Computed values

We ran r2SCAN+rVV10 on rescaled rev-vdW-DF2 geometries on a layer of atomic O on the Si-terminated tetragonal WSi2(112) surface (9.7 O atoms/nm²) (remark: the same calculation in rev-vdW-DF2 missed its lab check on pure metals; the layer reconstructs the surface, and other reconstructions may be lower) and found that its mean adsorption energy per O atom (O taken from gaseous H2O minus H2, negative if exothermic) is -1.45 eV.
When interstitial C in rutile SnO2 (P42/mnm) is calculated with r2SCAN with HSE06 band edges (remark: a further charge may be stable; a lower state may be missing), the lowest stable charge state q is 0.00 e.
We ran HSE06 hybrid DFT on wurtzite-type Al₀.₇₅Sc₀.₂₅N with gadolinium substituted on 16.7% of the cation sites (stress-free, one quasi-random Al28Sc12Gd8N48 cell) (remark: not checked against measurements) and found that its a-axis lattice constant is 3.356 angstrom and its lattice constant c is 5.103 angstrom.
When the aqueous cleavage of the Ge-H bond of Ge(SiH3)2(OH)-H (a cluster model of SiGe) by HF (3 further explicit waters, etchant at 1 mol/L, an alternative to the lowest path found, direct path with no adduct) is calculated with r2SCAN-D4/SMD//B3LYP-D4 (remark: this method missed its lab check; ωB97M-V's barriers for Ge and SiGe are far above those from measured etch rates), the largest free energy barrier at 25 °C measured from the reactants or any preceding minimum is 105.3 kJ mol⁻¹.
We ran transition-state theory on r2SCAN+rVV10 on the reaction H(g) + Cl* → HCl(g) (abstraction by a radical) at a surface Si atom on Cl-terminated Si(001)-(2×1) with one subsurface C atom directly below the reaction site (2.36 nm² cell) (remark: this method missed its lab check on barriers) and found that its log10(rate/s⁻¹) per free site from the gas at 1 Torr, 400 °C is 4.0, its log10(rate/s⁻¹) per free site from the gas at 1 Torr, 600 °C is 4.5, its log10(rate/s⁻¹) per free site from the gas at 1 Torr, 800 °C is 4.7 and its log10(rate/s⁻¹) per free site from the gas at 1 Torr, 1000 °C is 4.9.
When gaseous TiOF2 (name: difluorooxotitanium) is calculated with ωB97X-D3(BJ), the ω_1 (harmonic, 6 modes in ascending order) is 57 cm^-1, the ω_2 (harmonic, 6 modes in ascending order) is 202 cm^-1, the ω_3 (harmonic, 6 modes in ascending order) is 278 cm^-1, the ω_4 (harmonic, 6 modes in ascending order) is 673 cm^-1, the ω_5 (harmonic, 6 modes in ascending order) is 785 cm^-1 and the ω_6 (harmonic, 6 modes in ascending order) is 1129 cm^-1.
When an extra Ge atom in fluorosilicate glass (SiOF) with 7% F (mean over cells' lowest sites) is calculated with HSE06 on r2SCAN geometries (remark: not checked against measurements; the glass is a bond-switching model), the (+2/+1) level relative to the valence band maximum is 2.93 eV and the (+1/0) level relative to the valence band maximum is 4.20 eV.
We ran HSE06 hybrid DFT on Al_S in free-standing monolayer 2H-WS₂ (remark: not checked against measurements) and found that its formation energy when neutral (from fcc Al and α-S) is 4.16 eV.
We ran binary-encounter-Bethe (BEB) theory on Hartree-Fock orbitals with an ωB97M-V threshold on gaseous SiMe3(NHMe) (name: trimethyl(methylamino)silane) (remark: not checked against measurements) and found that its electron-impact total ionization cross section (TICS) at 70 eV is 17.1 Å², its electron-impact total ionization cross section (TICS) at 100 eV is 16.6 Å², its electron-impact total ionization cross section (TICS) at 200 eV is 13.0 Å², its electron-impact total ionization cross section (TICS) at 500 eV is 7.57 Å² and its electron-impact total ionization cross section (TICS) at 1000 eV is 4.57 Å².
We ran PBEsol + Boltzmann transport with a constant mean free path on beta-NbPd3 (Pmmn) (r2SCAN structure, axes c < a < b) (remark: the same calculation in r2SCAN missed its lab check; a component's sign depends on the scattering that is assumed; so anisotropic that a polycrystal's value can lie far from the mean) and found that its weak-field ordinary Hall coefficient at 295 K with the magnetic field along the a axis is 1.96 ×10⁻¹⁰ m³/C, its initial slope dρ_H/dB of the ordinary Hall resistivity for B ∥ b at 295 K (negative if electron-like) is -2.30 ×10⁻¹⁰ m³/C, its ordinary Hall resistivity per unit field ρH/B at 295 K for weak B along c (negative for electron-like conduction) is 3.69 ×10⁻¹⁰ m³/C and its orientationally averaged weak-field ordinary Hall coefficient at 295 K is 1.11 ×10⁻¹⁰ m³/C.
We ran r2SCAN meta-GGA on Liᵢ-Oᵢ in diamond cubic Si (charge +1, Cs symmetry, local vibrational mode: the 4th highest of 4, mostly of atoms other than the defect's O and Li) and found that its mode KE fraction on one Si (2.51 Å from defect Li) is 0.38, its fraction of the mode's kinetic energy on a nearby Si atom is 0.24, its fraction of the mode's kinetic energy localized on the defect's Li atom is 0.04 and its mode KE fraction on one Si (1.65 Å from defect O) is 0.04.
We ran ωB97M-V//ωB97X-D3(BJ) on the removal of one chlorine atom from an isolated CoCl₂(C₂H₄) molecule to leave CoCl(C₂H₄) (remark: not checked against measurements) and found that its dissociation energy at 0 K is 3.02 eV.
When Al (Fm3̄m) (in uniaxial strain normal to (110), lateral lattice held) is calculated with r2SCAN meta-GGA (remark: past the first instability in r2SCAN), the normal stress σ along the in-plane [001] direction at the highest point of the stress-strain curve (σ > 0 in tension) is 10.6 GPa, the in-plane normal stress component orthogonal to [001] at the stress maximum (positive if tensile) is 9.57 GPa, the min. Al-Al distance at max. stress (neighbors defined at zero strain) is 2.82 angstrom and the length of the longest original Al–Al bond at the stress maximum is 3.67 angstrom.
When C on As's site at the coherent twin boundary on (111) in InAs (F-43m) (a rotation twin, charge -1) is calculated with r2SCAN meta-GGA (remark: not checked against measurements), the dopant segregation energy at the site closest to the fault plane, taken from the side of the polar fault with the lower dopant energy, negative values meaning segregation is favored is 0.031 eV and the dopant segregation energy at the most favorable site near the fault, taken from the side of the polar fault with the lower dopant energy, negative values meaning segregation is favored is 0.011 eV.
We ran r2SCAN meta-GGA on Y_Al-Hᵢ in alpha-Al₂O₃ (charge +1, C1 symmetry, local vibrational mode: the 3rd highest of 3, a bend or wag of H across its bond to O) (remark: its lab check passed, but had no case like this; may lie within the host's longitudinal optical band) and found that its harmonic frequency is 912 cm^-1.
We ran PBEsol + Boltzmann transport on La1 Pd1 (Cmcm) (remark: the same calculation in r2SCAN missed its lab check) and found that its a-axis electron mean free path at 295 K, ρλ/ρph is 6.09 nm, its electron mean free path λ along b at 295 K, from the ρλ product and the phonon-limited resistivity is 6.10 nm, its electron mean free path λ along c at 295 K, from the ρλ product and the phonon-limited resistivity is 5.83 nm, its current-weighted electron mean free path along the a axis at 295 K is 6.49 nm, its b-axis electron mean free path at 295 K (current-weighted average) is 6.35 nm and its current-weighted electron MFP along c at 295 K is 6.04 nm.
We ran r2SCAN+SOC + a Boltzmann size-effect model on L21 Cu₂HfAl (averaged over orientations, single crystal with fully diffuse surfaces) (remark: not checked against measurements; its bulk resistivity comes from a calculation that missed its lab check) and found that its line resistivity at 295 K (5 nm CD, aspect ratio 1) is 36.7 μΩ-cm, its line resistivity at 295 K (10 nm CD, aspect ratio 1) is 24.5 μΩ-cm, its line resistivity at 295 K (20 nm CD, aspect ratio 1) is 18.5 μΩ-cm and its line resistivity at 295 K (50 nm CD, aspect ratio 1) is 15.1 μΩ-cm.
When a two-atom system of uncharged Ti and Y in free space (lowest electronic state found) is calculated with scalar-relativistic r2SCAN, the E(HOMO) at a distance of 0.6 Å is -4.70 eV, the E(HOMO) at a distance of 0.7 Å is -4.28 eV, the E(HOMO) at a distance of 0.8 Å is -5.21 eV, the E(HOMO) at a distance of 0.9 Å is -4.58 eV, the E(HOMO) at a distance of 1 Å is -3.79 eV and the E(HOMO) at a distance of 1.1 Å is -3.46 eV.
When gaseous Bi(SiH3) (name: (silyl)bismuth) is calculated with ωB97M-V//ωB97X-D3(BJ) (remark: the singlet is spin-contaminated, so the true gap is probably about twice this), the electronic energy of the singlet state with respect to the triplet state is 0.24 eV.
When the reaction H2O* + O* → 2 OH* on Ni-terminated δ-Ni2Si(100) (axes b < a < c) is calculated with r2SCAN+rVV10//rev-vdW-DF2 (remark: not checked against measurements), the reaction energy E_rxn, non-interacting separate adsorbates is -0.44 eV.
We ran r2SCAN+SOC + Boltzmann transport with a constant mean free path on IrSn4 (Ccce) (r2SCAN structure, axes c < a < b) (remark: not checked against measurements) and found that its orbital magnetoresistance with the field perpendicular to the current (three-axis average, field × mean free path = 100 T nm) is 2.2 %, its orbital magnetoresistance with the field perpendicular to the current (three-axis average, field × mean free path = 1000 T nm) is 58 %, its orbital LMR at B × MFP = 100 T nm (mean of three axes) is 1.1 % and its orbital LMR at B × MFP = 1000 T nm (mean of three axes) is 23 %.
We ran binary-encounter-Bethe (BEB) theory on Hartree-Fock orbitals with an ωB97M-V threshold on gaseous SiMe2(SH) (name: dimethyl(sulfanyl)silicon) (remark: not checked against measurements) and found that its electron-impact total ionization cross section (TICS) at 8 eV is 0.151 Å², its electron-impact total ionization cross section (TICS) at 10 eV is 0.547 Å², its electron-impact total ionization cross section (TICS) at 12 eV is 1.16 Å², its electron-impact total ionization cross section (TICS) at 15 eV is 2.62 Å², its electron-impact total ionization cross section (TICS) at 20 eV is 5.79 Å² and its electron-impact total ionization cross section (TICS) at 30 eV is 9.97 Å².
When the intermediate in the aqueous cleavage of the Si-N bond of Si(NHSiH3)2(OH)-NHSiH3 (a cluster model of silicon nitride) by two HF (3 further explicit waters, etchant at 1 mol/L, its parts already together, associative path; at this point: adduct) is calculated with B3LYP-D4/C-PCM, the d(Si–N) for the bond to the leaving group is 2.090 angstrom, the Si-F bond length (entering group) is 1.711 angstrom and the angle between the newly formed bond and the leaving-group bond is 179 deg.
When a Zn atom (bonded to 4 O; 3.57 Å from the defect) at an O vacancy holding one H (charge +1; as H on metal; the missing O was bonded to 1 In, 1 Ga and 1 Zn; nearest metals Ga at 2.0 Å, In at 2.1 Å, Zn at 2.7 Å, In at 3.1 Å and Ga at 3.4 Å) in amorphous InGaZnO4 (cooled at 270 K/ps) is calculated with r2SCAN meta-GGA (remark: not checked against measurements; a learned potential made the glass; without the cell's charged background, about 0.2 eV higher per unit of positive charge; with the core hole its sign may differ), the Zn 1s XPS binding energy shift (initial-state approximation) referenced to the mean of all Zn sites in the defect-free film is 0.03 eV and the initial-state Zn 1s core-level binding energy shift relative to the same atom in the defect-free structure is 0.05 eV.
We ran HSE06 on r2SCAN+rVV10 geometries on wurtzite-type AlN with lutetium substituted on 33.3% of the cation sites ((0001) film at 0% biaxial strain, one quasi-random Al32Lu16N48 cell, uniform polarization reversal through the layered hexagonal structure) and found that its calculated electronic band gap (at the transition state) is 2.56 eV.
When the reaction Al* + F* + Sn(acac)2(g) → Al(acac)* + SnF(acac)(g) at a top Al atom (originally bonded to 4 F and 2 O) on glassy AlOF (in a rebuilt form of the surface, 1.39 nm² cell) is calculated with rev-vdW-DF2//r2SCAN+rVV10 (remark: not checked against measurements; one site of one small amorphous model), the reaction energy of ligand uptake is -1.13 eV.
When a two-atom system of uncharged Ne and K in free space (lowest electronic state found, relative to the separate atoms) is calculated with scalar-relativistic MP2 (remark: not checked against measurements), the interaction energy at a separation of 2.6 Å is 0.160 eV, the interaction energy at a separation of 2.8 Å is 0.106 eV and the interaction energy at a separation of 3 Å is 0.077 eV.
When Hf(NO3)4 adsorbed on a full inhibitor layer of acetic acid (bound by AcOH + OH* → C2H3O2* + H2O; 3.4 per nm²), less one molecule per cell, on amorphous SiO2 with 4.1 OH per nm² (1.45 nm² cell) is calculated with transition-state theory on rev-vdW-DF2//r2SCAN+rVV10 (remark: not checked against measurements; one patch of a glass that a learned potential made; the slab has a lower form; with estimated vibrations), the activation energy of non-dissociative desorption at 250 °C (Arrhenius) is 1.19 eV, the decadic logarithm of the molecular desorption rate constant in s⁻¹ at 150 °C is 5.7, the decadic logarithm of the molecular desorption rate constant in s⁻¹ at 250 °C is 8.4 and the decadic logarithm of the molecular desorption rate constant in s⁻¹ at 350 °C is 10.3.
When the point defect Si_Mo in 2H-MoS₂ (P6₃/mmc) (with the pure elements as reservoirs) is calculated with HSE06 hybrid DFT (remark: a hybrid suits this metal reservoir poorly; not checked against measurements), the defect formation energy with EF halfway between the VBM and CBM is 3.90 eV, the thermodynamically stable charge state at EF = E_VBM + Eg/2 is -1 e, the formation energy at the VBM for charge state 0 is 4.33 eV, the formation energy at the VBM for charge state -1 is 4.62 eV and the formation energy at the VBM for charge state -2 is 5.41 eV.
We ran r2SCAN meta-GGA on a Zn atom (bonded to 4 O; 3.93 Å from the defect) at an O vacancy (charge +2; the missing O was bonded to 1 In and 3 Zn; nearest metals In at 2.1 Å, Zn at 2.3 Å, Zn at 2.7 Å, Zn at 3.1 Å and Zn at 3.2 Å) in a-InZnO (In:Zn = 1:3) (remark: not checked against measurements; a learned potential made the glass; without the cell's charged background, about 0.2 eV higher per unit of positive charge; with the core hole its sign may differ) and found that its Zn 1s XPS binding energy shift (initial-state approximation) referenced to the mean of all Zn sites in the defect-free film is 0.20 eV and its initial-state Zn 1s core-level binding energy shift relative to the same atom in the defect-free structure is -0.10 eV.
We ran HSE06 hybrid DFT on Mg/Ge co-substituted wurtzite GaN with cation-site fractions of 16.7% Mg and 16.7% Ge (stress-free, one quasi-random Ga32Mg8Ge8N48 cell) (remark: this method missed its lab check) and found that its calculated electronic band gap (counting any defect levels) is 2.52 eV.
We ran ωB97M-V//PBE0-D3(BJ) on the gas-phase reaction CoI2 + SiH4 → CoHI + SiH3I (remark: not checked against measurements; the saddle lies below the separated products; spin-orbit coupling is treated only roughly; oxidative addition wasn't searched) and found that its one-step activation enthalpy at 298 K relative to the separated reactants is 81.7 kJ mol⁻¹, its single-step Gibbs energy of the transition state relative to separated reactants at 298 K and 1 bar is 116 kJ mol⁻¹, its single-step Gibbs energy of the transition state relative to separated reactants at 500 K and 1 bar is 140 kJ mol⁻¹ and its single-step Gibbs energy of the transition state relative to separated reactants at 700 K and 1 bar is 165 kJ mol⁻¹.